Calculated properties

SnIn (#123)
functional: PBE
remark: doubtful: it includes the strain energy of another functional's geometry
energy of mixing from In and Sn in the I4/mmm structure: 4.491 meV/atom

SnIn3 (#139)
functional: r2SCAN+rVV10
remark: doubtful: it includes the strain energy of another functional's geometry
energy of mixing from In and Sn in the I4/mmm structure: 4.872 meV/atom